Calculated properties

Within PET-OMAD-S (machine-learned potential), the (11-20) surface plane of Ca2RhAl (R3m) (film 6.3 angstroms in thickness) is found to have a surface energy σ of 0.9 J m⁻².

Within DFT-PBEsol, a (110) slab of CrMnAl2 (approx. thickness 10 Å, In instead of the outermost Al) is found to have a density of states within about 0.2 eV of the Fermi energy of 0.604 states/eV per atom, a spin polarisation of the electronic states near the Fermi level of 5.64 % and a maximum local spin moment of 0.430 μB.

La3NiSn (P6_3/mmc) was studied in MACE-MPA-0 (machine-learned potential) (remark: without LO-TO splitting), where its ω_max(Γ) equals 139 cm^-1.

wurtzite HgTe (P6_3mc) was studied in DFT-PBEsol, where its theoretical band gap E_g equals 0.0 eV. As measured, HgTe (phase not stated) has a band gap of 0.0 eV (zero-gap material).